HLE17 gives IrNaTe2 in P-3m1 an electron band mass of 0.27 m_e.

r2SCAN gives HfZnN2 in I4_1/amd an electron band mass of 0.37 m_e.

MN15-L predicts that ZnGa2GeO6 in R3 has an electron band mass of 0.24 m_e.

PBEsol predicts that LuInRb2S4 in P2/m has an electron band mass of 0.37 m_e.